Simulation summary

- Al3La2Sn3 (#47): DFT-r2SCAN bulk elastic modulus 59 GPa
- Ag2AuMg (#216): DFT-r2SCAN DOS at E_F 0.27 per eV per atom
- Sc4ZnC2Bi (P-6m2): DFT-r2SCAN Bi 6s-band center vs. E_F (occupied states) -11.49 eV, occupation n_6p per Bi atom 3.6, Bi 6p-band center vs. E_F (occupied states) -3.28 eV
- Bi14O24Se (#1): DFT-r2SCAN average net Bader charge per Bi atom 1.92 e, average net Bader charge per Se atom 2.91 e, average net Bader charge per O atom -1.24 e